DFT results

ordered NbSe0.75S1.25 (space group Cm), Cm ordering, 58% unlike pairs by HSE06+D3(BJ) => computed energy band gap 0.00 eV
BiAgCuO3 (space group Pc) by BEEF-vdW (remark: doubtful: the gap is so narrow that the bands may be crossed or inverted) => computed energy band gap 0.07 eV
V2NbZrN4 (space group P4/mmm) by HLE17 => magnetization M 0.62 μ_B/atom
MoHf7 (space group P4/mmm) by DFT-r2SCAN => formation energy per atom 0.15 eV atom⁻¹
antiperovskite Li3SeH, (111)-plane biaxial strain: +1% by DFT-HSE06 => computed minimum direct energy gap 4.976 eV, strain energy 0.761 meV atom⁻¹, average in-plane stress (tensile positive) 1.102 GPa
Ag2KPSe4 (space group I222) by DFT-r2SCAN => mass per unit volume 4.758 g cm⁻³, average nearest-neighbor distance ⟨dNN⟩ 2.458 Å, unit-cell parameter a 6.897 Å, lattice parameter b 7.226 Å, c lattice constant 8.425 Å, average nearest-neighbor distance at the 2-coordinate Ag site 2.577 Å
Ti3MoPb2 (space group Cmmm) by WC => cell volume per atom 18.4 Å³ per atom
NiRhMnHf (space group F-43m) by PET-OMat-S (machine-learned potential) => cell volume per atom 15.1 Å³ per atom
Cu4AlGa3O8 (space group P1) by GW (G0W0@HSE06) => computed energy band gap 1.91 eV
CdKCl2Br (space group P4/mmm) by DFT-HSE06 => mass per unit volume 3.336 g cm⁻³, average nearest-neighbor distance ⟨dNN⟩ 2.855 Å, unit-cell parameter a 5.211 Å, c lattice constant 5.541 Å, average nearest-neighbor distance at the 12-coordinate K site 3.764 Å
Cs2GeCl2At2 (space group I4/mmm), constrained to the Cs2SnCl2At2 lattice by TASK => computed minimum direct energy gap 2.286 eV
La4SeS3O4 (space group Cm), under 6 GPa by DFT-r2SCAN => cell volume per atom 18.7 Å³ per atom
CaMg5As4 (space group P-3m1), -1% biaxial strain in the (0001) plane by DFT-HSE06 => me* 0.33 mₑ
Ni6CrTa (space group Pmm2) by PBEsol+DMFT => maximum long-time d-shell magnetic moment in the paramagnetic phase 1.779 μ_B, instantaneous d-shell moment (maximum over sites) 2.679 μ_B, quasiparticle mass enhancement factor m*/mb 2.176
In3Ga2P4As (space group I-4m2) by r²SCAN+D4 (remark: doubtful: it includes the strain energy of another functional's geometry) => formation energy per atom -0.39 eV atom⁻¹
BaSbO3 (space group C2/m) by SevenNet-l3i5 (machine-learned potential) => cell volume per atom 15.8 Å³ per atom
Bi3Cd4Cs (space group P4/mmm), +2.4% strain applied along the [110] axis by PET-MAD-S 1.6 (machine-learned potential) => cell volume per atom 34.2 Å³ per atom
CsRbSrH4 (space group Cmcm) by DFT-r2SCAN => B0 16 GPa
CdNa2Br4 (space group Cmmm), -0.75% strain applied along the [001] axis by mTASK => me* 0.72 mₑ
SnZrPb2O6 (space group Pm), (001)-plane biaxial strain: +0.75% by HSE06@PBE => computed minimum direct energy gap 3.713 eV
MnNb7 (space group I4/mmm) by HSEsol => cell volume per atom 16.5 Å³ per atom
β-hafnium by LDA+SOC => DOS near EF (about ±0.2 eV) 1.913 states/eV per atom, ⟨vF⟩ 3.909 10⁵ m/s
PtRh5Cr2 (space group I4/mmm) by PET-OMat-S (machine-learned potential) (remark: without LO-TO splitting) => highest phonon wavenumber at q = 0 (without LO–TO splitting) 260 cm^-1
IrNi (space group Pm-3m) by PET-OMat-S (machine-learned potential) => elastic stiffness c11 224.5 GPa, elastic stiffness c12 282.8 GPa, elastic stiffness c44 192.2 GPa
Rb2TeBr2Cl2I2 (space group C2/m), -4.5% uniaxial strain along [010] by DFT-PBEsol => hole effective mass mh* harmonically averaged over directions 1.202 mₑ, strain energy 2.289 meV atom⁻¹, uniaxial stress (tension positive) -0.387 GPa
Co5Ta (space group Cmmm), without spin polarization by DFT-r2SCAN => DOS near EF (about ±0.4 eV) 1.370 states/eV per atom
LuI3 (lutetium(III) iodide) (space group P63/m), +5.4% shear deformation between [0001] and [11-20] by PBEsol+D3(BJ) (remark: doubtful: the differences between the cells may be largely numerical noise or rounding) => me* 0.72 mₑ
PtFe7 (space group Pmmm) by DFT-PBEsol => magnetization M 2.26 μ_B/atom
Pt9MnHf2 (space group P4/mmm) by DFT-PBEsol => elastic stiffness c13 200.3 GPa, elastic stiffness c33 353.4 GPa, elastic stiffness c44 136.9 GPa, largest local magnetic moment (spin contribution) 3.947 μ_B, Poisson's ratio from the Hill-averaged bulk and shear moduli 0.313, longitudinal acoustic velocity (polycrystalline average) 4.508 km/s
CsVCl3 (cesium vanadium trichloride) (space group P63/mmc), (0001)-plane biaxial strain: +1.5% by N12 (remark: doubtful: the run may have ended in a false, metastable or unconverged electronic or spin state) => computed energy band gap 0.00 eV
Sn4WC5 (space group P3m1) by optB88-vdW => DOS near EF (about ±0.2 eV) 0.292 states/eV per atom
ScGa5N6 (space group Pmm2) by GFN1-xTB (tight binding) => B0 103 GPa